DFT results

r2SCAN+D3(BJ) gives CuScSSe (1 0 0) in C2/m, No. 12 (6.2 Å thick layer) a specific surface energy of 0.57 J/m2.

hybrid DFT (HSE06) predicts that Co5Mn (1 1 0) in P4/mmm, No. 123 (5.2 Å thick layer) (remark: doubtful: it includes the strain energy of another functional's geometry) has a specific surface energy of 1.11 J/m2.

DFT (LDA) predicts that GaAuMg2Se4 (1 0 0) in I-42m, No. 121 (5.9 Å thick layer) (remark: doubtful: it includes the strain energy of another functional's geometry) has a specific surface energy of 0.73 J/m2.

DFT (r2SCAN) gives SnAu5Y6 (0 1 0) in Cmmm, No. 65 (15.2 Å thick layer) a specific surface energy of 1.02 J/m2.

r2SCAN+D3(BJ) predicts that RuTa4 (1 0 0) in I4/m, No. 87 (10.8 Å thick layer) has a specific surface energy of 3.41 J/m2.

SevenNet-l3i5 (machine-learned potential) predicts that SnCd2SiP4 (1 0 0) in I-4, No. 82 (11.5 Å thick layer) has a specific surface energy of 0.65 J/m2.

hybrid DFT (HSE06) gives Na2CsH3 (0 1 0) in Immm, No. 71 (9.5 Å thick layer) a specific surface energy of 0.20 J/m2.

DFT (PBEsol) gives the (100) surface of TiSiO4 in P-421m (10.9 Å film) a specific surface energy of 0.85 J/m2.

DFT (r2SCAN) predicts that the (001) surface of MnSe2O5 in C2/c (10.2 Å film) has a specific surface energy of 0.24 J/m2.

DFT (PBEsol) predicts that AlB2-type Ga2Ba (11-20) (8.7 Å thick layer) has a specific surface energy of 0.86 J/m2.

DFT (PBEsol) gives BiSn2Cu3 (10-10) in P6_3/mmc, No. 194 (3.6 Å thick layer) a specific surface energy of 0.64 J/m2.

r2SCAN+SOC gives the (0001) surface of VRu3 in P63/mmc (8.4 Å film) a specific surface energy of 2.30 J/m2.